Simulation summary

| crystal | functional | result |
|---|---|---|
| ligand-exchange pathway from TiBr4 + In(CH3)3 to Ti(CH3)Br3 + In(CH3)2Br in the gas phase | ωB97X-D3(BJ) | Ti-C distance (new bond, first product) 2.01 Å; MBO of the newly formed Ti–C bond in product 1 1.23; Hirshfeld partial charge on the Ti atom of the first product 0.37 e; new In–Br bond length in the second product 2.49 Å; Mayer bond order (MBO) of the newly formed In–Br bond in the second product 0.93; q(In) (Hirshfeld, second product) 0.59 e |
| gas-phase protolysis TiCpCl3 + N2H4 → Ti(NH2NH)Cl3 + CpH | ωB97X-D3(BJ) | reacting Ti-C bond length in reactant 1 2.32 Å; first-reactant Mayer bond order for the Ti–C bond that undergoes reaction 2.13; Hirshfeld partial charge on the Ti atom of the first reactant 0.35 e; second reactant's reacting H–N bond length 1.02 Å; MBO(H–N) for the reacting bond in the second reactant 0.99 |